Calculated properties

Q: What does HISS give for a Tc_Si center in β-Si3N4 (total spin moment of 0 μB in the -1 charge state and 1 μB in the -2 charge state) (remark: such values missed their lab check)?
A: The emission width at 0 K (hole capture at charge -2) is 0.56 eV.

Task: estimate the optB88-vdW//rev-vdW-DF2 result for the reaction CpH* → (Cp)* + H* on Si/Ti-terminated Ti5Si3(0001) (remark: not checked against measurements; the program warned about an electronic state).
Answer: reaction energy (each species adsorbed separately) -1.42 eV

Task: estimate the r2SCAN+rVV10 result for the removal of one surface atom as AuF(g) on initially bare Au(111), after adsorbing 10.3 F per nm² (0.87 nm² cell) (remark: not checked against measurements; a rebuilt layer, which a real surface needn't reach; an upper bound).
Answer: removal energy (at the easiest site found, with any ligands taken from the surface) 3.20 eV

Task: estimate the harmonic transition-state theory on RPBE//rev-vdW-DF2 result for the reaction Ru(Me-amd)2(CO)2* → Ru(Me-amd)(CO)2* + Me-amd* on Ru/Si-terminated CsCl-type RuSi(110) (Me-amd: N,N'-dimethylacetamidinate) (remark: the path may rise further; only an estimate, as no saddle converged; the reactant is unbound in this method, so this means little).
Answer: log10 of the forward rate constant in s⁻¹ (200 °C) 4.7, log10 of the forward rate constant in s⁻¹ (300 °C) 6.0 and log10 of the forward rate constant in s⁻¹ (400 °C) 6.9

Task: estimate the ωB97M-V/SMD//B3LYP-D4 result for HF2⁻-induced rupture of the Si–O linkage of Si(OH)3-OH in aqueous medium (2 added explicit waters, c(etchant) = 1 mol/L, along the associative path) (remark: this method missed its lab check).
Answer: gas-phase electronic part of the Gibbs energy barrier at 25 °C -92.1 kJ/mol, continuum solvation part of the Gibbs energy barrier at 25 °C 75.7 kJ/mol, zero-point part of the Gibbs energy barrier at 25 °C 11.6 kJ/mol, thermal enthalpy part of the Gibbs energy barrier at 25 °C 0.9 kJ/mol and entropic (-TΔS) part of the Gibbs energy barrier at 25 °C 45.6 kJ/mol

Task: estimate the r2SCAN+rVV10 result for one Cd atom on free-standing monolayer 1T-TiS2 with one S vacancy in the upper face (where it lands from above).
Answer: Bader charge of Cd 0.26 e, Hirshfeld moment of Cd 0.00 μB, net spin moment 1.96 μB and shortest Cd-Ti distance 3.02 Å

Q: What does RPBE//r2SCAN+rVV10 give for the reaction Cl(g) → Cl(surface) on In0.5Ga0.5As(110) + 8.2 Cl/nm² (adsorbed on the bare surface) (A = 1.46 nm² per surface cell) (remark: r2SCAN+rVV10 missed its lab check on metals; a rebuilt layer, which a real surface needn't reach; the alloy is an ordered stand-in)?
A: The mean reaction energy (from zero up to this coverage) is -2.66 eV.

Task: estimate the r2SCAN on HSE06 geometries result for the H_i–Y_Hf pair in HfZrO4 (Pc, #7) (polar orthorhombic, layer-by-layer Hf/Zr ordering on (001), defect charge +1, total spin 1/2, defect point group ≈ C1).
Answer: net spin on all the H atoms 0.00 electrons, net spin on all the Hf atoms -0.01 electrons, net spin on all the O atoms 1.04 electrons, net spin on all the Y atoms 0.00 electrons and net spin on all the Zr atoms -0.03 electrons

Task: estimate the r2SCAN on HSE06 geometries result for B on Si's site next to P on Si's site in HfSiO4 (I41/amd) (charge -1, spin 1/2, about C1 symmetry, nucleus: O with 1 P at 1.60 Å and 2 Hf at 2.21 to 2.27 Å, 1.6 Å from the atom with the most spin) (remark: this charge is never the stable one).
Answer: quadrupole coupling eQVzz/h of ¹⁷O -5.79 MHz and net spin on the atom (in its Voronoi cell) 0.026 electrons

Task: estimate the r²SCAN result for an O atom (bonded to 2 In and 2 Ga at 1.85 to 2.34 Å) in amorphous In-Ga mixed oxide with a molar In-to-Ga ratio of 1:2 (non-defective cell, melt-quench realization 6) (remark: such values missed their lab check; a learned potential made the glass).
Answer: quadrupole coupling C_Q of ¹⁷O 2.99 MHz and field-gradient asymmetry η 0.40

Q: What does r²SCAN give for interstitial N at the Σ5 (310)[001] symmetric tilt grain boundary in fcc Cu (one N atom per 0.20 nm² of boundary, pulled along its normal at 0 K with the lateral lattice held, 40-site bicrystal 3.6 Å across at its narrowest with boundaries 12 Å apart, strain counted from the clean bicrystal's length, tension positive) (remark: not fully relaxed)?
A: The normal stress (at 16.5% strain) is 8.2 GPa and the normal stress (at 18% strain) is 8.8 GPa.

Task: estimate the r²SCAN result for interstitial O in amorphous In-Zn oxide (In:Zn = 5:1) (at a site where it rests at charge 0 as a peroxide ion, with O bonded to Zn at 1.95 Å, In at 2.36 Å, and O bonded to Zn at 2.12 Å, In at 2.15 Å) (remark: a learned potential made the glass; not checked against measurements, and a related check on crystals missed; a single hole may be bound too weakly; one site in one model; includes a lasting rearrangement of the glass).
Answer: effective correlation energy U -0.37 eV

Task: estimate the HSE06 on r2SCAN+rVV10 geometries result for γ-InSe (R3m) with Sn on 6.25% of the In sites (1.1×10²¹ cm⁻³) (bulk layered crystal, periodic array of neutral dopants, site beside 3 Se and 1 In (in its layer's upper half, along z), at the undoped r2SCAN+rVV10 lattice, site symmetry 3m, no spin-orbit coupling) (remark: not checked against measurements; another form is close in energy, and other methods may prefer it; unreliable, as the coarse k-mesh may polarize the carriers falsely; its carriers are neither clearly free nor bound).
Answer: spin splitting of the valence band edge (minority minus majority) 0.019 eV

Q: What does HSE06 give for the Mg_C–Be_C pair in diamond (C) (charge 0, spin 1, about C3v symmetry, nucleus: C with 4 C at 1.53 to 1.54 Å, 2.39 Å from the atom with the most spin, mean of 6 alike)?
A: The principal ¹³C hyperfine value (smallest in size) is 9.41 MHz, the principal ¹³C hyperfine value (middle in size) is 9.53 MHz, the principal ¹³C hyperfine value (largest in size) is 16.5 MHz and the core-polarization part of the isotropic ¹³C hyperfine coupling is -2.22 MHz.

Q: What does r²SCAN give for a free-standing 1.22 nm thick (100) film of PtAl (P213) (10 atomic layers, both faces Al/Pt-terminated and cut 0.92 Å above the next Al/Pt layer, with 4.2 O atoms/nm² adsorbed in an ordered layer on the top face)?
A: The relaxed interlayer spacing (layers 1 and 2 from the top) is 0.770 Å, the relaxed interlayer spacing (layers 2 and 3 from the top) is 1.661 Å and the relaxed interlayer spacing (layers 3 and 4 from the top) is 0.908 Å.

Task: estimate the dielectric-dependent range-separated hybrid r2SCAN result for OH on S's site in free-standing monolayer WSSe (Janus 2H).
Answer: most stable charge with Fermi level in mid gap 1 e, highest stable charge 1 e and lowest stable charge -1 e

Task: estimate the PBE0-D4//rev-vdW-DF2 result for gaseous AlC5H12N in the saturated vapor over solid Al2(C5H10N)2H4 (C5H10N has SMILES C1CC[N-]CC1) (molecular solid, space group: P21/c, formula units per primitive cell: 2) (remark: the same calculation in rev-vdW-DF2 missed its lab check on differences between like compounds; melting and decomposition are ignored; this method overstates metal-organics' vapor pressures, on average over tenfold).
Answer: mole fraction (at the temperature where the vapor pressure is 1 Torr) 2.2e-12

Q: What does r2SCAN+rVV10//rev-vdW-DF2 give for Ru(CH3)Cp(CO)2 adsorbed on Ru(0001) precovered with 10.1 H per nm² (lateral cell area: 1.59 nm²) (remark: the same calculation in rev-vdW-DF2 missed its lab check on clean surfaces; it may split as it lands; the search may have missed a lower arrangement of the layer)?
A: The change in adsorption energy from the clean surface (positive if weaker) is 0.36 eV.

Task: estimate the transition-state theory on r2SCAN+rVV10 with PBEsol's prefactor result for a single Mg adatom at an A step (with a square microfacet) of Pt(111) (remark: this method missed its lab check on barriers; the slab's magnetism may be an artefact; only a scale, as the barrier is under 3 kT).
Answer: rate per path of hopping on the terrace (250 °C) 1.7e+11 s⁻¹ and rate per path of hopping on the terrace (400 °C) 3.3e+11 s⁻¹

Task: estimate the r²SCAN result for polar orthorhombic (Pca21) ZrO2 with La on 6.25% of the cation sites and compensating vacancies on 1.56% of the O sites ((001) film at +1% biaxial strain, one quasi-random Zr30La2O63 cell, uniform polarization reversal with oxygen crossing the cation planes, through Pbcm) (remark: not checked against measurements).
Answer: switching barrier 143.9 meV per formula unit, energy of the reversed state relative to the start, with the dopants left in place 6.0 meV per formula unit and spontaneous polarization (half the charge switched along c) 68.7 μC/cm²

Q: What does HSE06 on HSE06+D3(BJ) geometries give for a Hf atom (bonded to 7 O at 2.05 to 2.54 Å and 1 F at 2.08 Å; bonded to the added F; 3.0 Å into the amorphous HfO2 from the interface) at an O dangling bond (backed by two Hf) with F in place of the O (charge 0; 1.4 Å into the amorphous HfO2 from the interface) in a stack of a-HfO2/1L-WSe2 heterostructure (remark: one small model of the interface)?
A: The intrinsic-atomic-orbital (IAO) charge of Hf (ground state) is 1.64 e.

Task: estimate the r²SCAN result for an O atom (bonded to 1 In and 2 Ga; 3.22 Å from the defect) at an O vacancy holding one H (charge +1; as H on metal; the missing O was bonded to 1 In and 2 Ga; nearest metals Ga at 1.6 Å, Ga at 2.0 Å, In at 2.5 Å, Ga at 3.3 Å and Ga at 3.6 Å) in amorphous In-Ga mixed oxide with a molar In-to-Ga ratio of 1:5 (remark: not checked against measurements; a learned potential made the glass; without the cell's charged background, about 0.2 eV higher per unit of positive charge; with the core hole its sign may differ).
Answer: initial-state O 1s binding-energy shift (relative to its element's mean in the defect-free film) -0.42 eV and initial-state O 1s binding-energy shift (relative to the same atom without the defect) 0.34 eV

Q: What does r²SCAN give for Ir impurity at the Sigma 3 (111) symmetric tilt boundary about [1-10] in bcc Mo (on the most open Mo site of the GB, 1 solute/0.69 nm²) (remark: this method missed its lab check)?
A: The segregation energy from a substitutional site in bulk Mo (negative if bound) is -1.18 eV.

Task: estimate the r²SCAN result for an O atom (bonded to 4 Zn; to 5 Zn without the defect; 3.94 Å from the defect) at interstitial H (charge -1; as a hydroxyl; nearest metals Zn at 2.4 Å, Zn at 2.5 Å, Zn at 2.5 Å, Zn at 2.8 Å and Zn at 3.1 Å) in amorphous Ga-Zn oxide (Ga:Zn = 1:5) (remark: not checked against measurements; a learned potential made the glass; it may ionize in a larger cell; metals trap two of the electrons, and in HSE06 such forms are almost never as stable as charge +1; without the cell's charged background, about 0.2 eV higher per unit of positive charge; with the core hole its sign may differ).
Answer: initial-state O 1s binding-energy shift (relative to its element's mean in the defect-free film) -0.10 eV and initial-state O 1s binding-energy shift (relative to the same atom without the defect) -0.12 eV

Q: What does r²SCAN give for an extra Mo atom in amorphous Y2O3 (charge +5, mean over cells' lowest sites) (remark: a learned potential made the glass)?
A: The Bader charge of Mo is 2.51 e and the net spin moment is 1 μB.

Q: What does optB88-vdW//rev-vdW-DF2 give for CHCHCCHC* decomposition to CHCCHC* and CH* over the Si-terminated (210) facet of HfSi (lattice parameters ordered b < c < a) (remark: the same calculation in rev-vdW-DF2 missed its lab check)?
A: The activation barrier from the adsorbed reactant is 1.56 eV.

Task: estimate the ωB97M-V/SMD//B3LYP-D4 result for aqueous-phase Si–Br bond breaking by F⁻ attack on a SiH(SiH3)2–Br cluster representing silicon after halogen etching (3 added explicit waters, c(etchant) = 1 mol/L, along the associative path) (remark: this method missed its lab check; no saddle was found, so a constrained structure stands in for it).
Answer: electronic energy of the second transition state relative to the separated reactants (Si-Br breaks) -112.7 kJ/mol

Q: What does DD-PBE0 on HSE06 geometries give for the N_O–Ga_In pair in c-In2O3 (charge +2, spin 1/2, on the In site with 6 O at a mean 2.19 Å, about C1 symmetry, nucleus: In with 5 O at 2.16 to 2.18 Å and 1 N at 2.54 Å, 2.54 Å from the atom with the most spin) (remark: the isotropic part lacks core polarization)?
A: The isotropic ¹¹⁵In hyperfine coupling a is -58.7 MHz and the axial ¹¹⁵In hyperfine coupling b (A∥ = a + 2b) is -1.49 MHz.

Task: estimate the PBEsol ΔSCF on HSE06 geometries result for an O atom (bonded to 1 Si at 1.62 Å and 1 Ga at 1.82 Å with an angle of 130°; 0.5 Å into the amorphous SiO2 from the interface) in a stack of amorphous-SiO2/β-Ga2O3(001) stack (remark: atoms' shifts narrowly missed their lab check; one small model of the interface; includes this model's interface dipole).
Answer: core-level O 1s binding-energy shift (relative to the mean line inside the β-Ga2O3) -0.36 eV, initial-state part of the O 1s shift (relative to the mean line inside the β-Ga2O3) -0.95 eV and final-state (screening) part of the O 1s shift (relative to the mean line inside the β-Ga2O3) 0.59 eV

Task: estimate the r²SCAN result for a C vacancy with added 3 H near the interface of SiO2 on the polar faces of 4H-SiC (d = 3.8 Å into 4H-SiC, interface 1: SiO2/Si-face 4H-SiC(0001)) (remark: one site in one model; not checked against measurements).
Answer: passivation reaction energy (negative if exothermic) exchanging atoms with H2 molecules (Fermi level at mid-gap of 4H-SiC) -0.77 eV

Q: What does rev-vdW-DF2 give for SiH3Cl on Ni/Si-terminated NiSi(111) with preadsorbed acac (1.9 nm⁻²) (1.54 nm² cell, acac: acetylacetonate) (remark: this method missed its lab check on clean surfaces)?
A: The adsorption energy (negative if bound) is -0.46 eV.

Q: What does collision-limit rate theory on CCSD(T)//ωB97X-D3(BJ) give for the gas-phase ligand-exchange reaction Hf(C2H5)2F2 + Zn(C2H5)2 → Hf(C2H5)3F + Zn(C2H5)F (remark: not checked against measurements; no saddle was found, and the real rate may be far lower; one step's saddle wasn't found in DFT)?
A: The log10 of an upper bound on the rate constant in cm³ molecule⁻¹ s⁻¹ (100 °C, high-pressure limit) is -28.3, the log10 of an upper bound on the rate constant in cm³ molecule⁻¹ s⁻¹ (200 °C, high-pressure limit) is -24.4, the log10 of an upper bound on the rate constant in cm³ molecule⁻¹ s⁻¹ (300 °C, high-pressure limit) is -21.8 and the log10 of an upper bound on the rate constant in cm³ molecule⁻¹ s⁻¹ (400 °C, high-pressure limit) is -20.0.